Calculated properties

4H-carborundum, point defect In_C, 4H structure, defect on C_h with net charge +1 and 2 unpaired electrons by PBEsol (partly with r2SCAN force constants) + T-matrix (remark: not checked against measurements; the defect's scattering is probably a little low; a weak resonance can come from the cell's size; leaves out scattering by the defect's spin or reorientation; from a small supercell, whose images affect the defect strongly; sensitive to a small gap between the defect's levels) -> ν_res for phonon scattering 2.8 THz